MgMnTe$_{2}$ (P$\bar{4}$m2); PBE; Debye temperature from elastic constants: 174.2 K